{"compound": "CuMg₃₀MnO₃₂ (copper magnesium manganese oxide)", "space_group": "P4/mmm, no. 123", "method": "r2SCAN+U", "volume [Å³ per atom]": 9}
{"compound": "La10Si8N3", "space_group": "P-62m", "method": "r2SCAN", "shear modulus [GPa]": 45.5, "Young's modulus [GPa]": 112, "Poisson ratio": 0.23, "density [g/cm³]": 5.47, "hydrostatic bulk modulus [GPa]": 68.6, "universal anisotropy index": 0.19}
{"compound": "MnB4", "space_group": "Pnnm", "method": "r2SCAN", "largest spin moment within a sphere [μB]": 0.74, "mean spin splitting in the top 1 eV of filled states [eV]": 0.038, "mean spin splitting in the bottom 1 eV of empty states [eV]": 0.11, "best other order less best altermagnet [meV per magnetic atom]": 4.1}
{"compound": "LaPd₄S₂ (lanthanum palladium sulfide)", "space_group": "P4₂/mnm, no. 136", "method": "r2SCAN", "field gradient Vzz (La) [×10²¹ V/m²]": 6.97, "field gradient's asymmetry (La)": 0.72, "quadrupole coupling size (La) [MHz]": 34.7, "highest NQR line (La) [MHz]": 7.03, "field gradient Vzz (S) [×10²¹ V/m²]": -9.09, "field gradient's asymmetry (S)": 0.15}
{"compound": "V₂MoCr intermetallic", "space_group": "R3̄m, no. 166", "method": "r2SCAN", "wavelength (dip in reflectance) [nm]": 710, "reflectance (dip in reflectance) [%]": 57}
{"compound": "Y₂GaSi₂ (yttrium gallium silicide)", "space_group": "P4/mbm, no. 127", "method": "r2SCAN", "states at the Fermi level [per eV per atom]": 0.34}
{"compound": "ordered Mg₀.₅Hg₀.₅Se", "space_group": "I4̄2d, no. 122", "method": "r2SCAN+rVV10", "hole mass (in the ab plane) [m_e]": 1.0, "hole mass (along c) [m_e]": 0.98}
{"compound": "TiV₂As₃ (titanium vanadium arsenide)", "space_group": "Pmc2₁, no. 26", "method": "r2SCAN", "states at the Fermi level per eV per atom of its element (Ti 3d)": 0.49, "states at the Fermi level per eV per atom of its element (V 3d)": 0.38, "states at the Fermi level per eV per atom of its element (As 4s)": 0.003, "states at the Fermi level per eV per atom of its element (As 4p)": 0.087}